DFT results

Compound; Space group; Functional; Reflectance (450 nm) [%]; Reflectance (550 nm) [%]; Reflectance (633 nm) [%]; Reflectance (650 nm) [%]
CaMg2In2; I4/mmm; DFT (r2SCAN); 54; 56; 69; 70
AgLa2Zn2; P4/mbm, tetragonal; DFT (r2SCAN); 61; 67; 66; 66
CuPdRhZn; F-43m, cubic; DFT (r2SCAN); 57; 56; 58; 59
In3MoNb12; Pmmm, orthorhombic; DFT (r2SCAN); 57; 61; 63; 64